Computed values

Q: What does HSE06+D3(BJ) give for V_O+H near the a-Al₂O₃/SnO(001) interface (2.7 Å deep in SnO, measured from interface 1) (remark: one site in one model; one charge is only metastable; the passivant doesn't stay bonded at the defect; includes a wider rearrangement of the stack; an unsure charge correction; its depth differs with its charge; this method missed its lab check)?
A: The Fermi level position above the SnO VBM where the stable charge state changes between +3 and +2 is 1.12 eV, the Fermi level position above the SnO VBM where the stable charge state changes between +3 and +1 is 0.97 eV and the Fermi level position above the SnO VBM where the stable charge state changes between +1 and -1 is 1.51 eV.